Simulation summary

With HSE, we obtain for ordered BaN₃Br₀.₅Cl₀.₅ (Pm) a calculated band gap of 5.36 eV.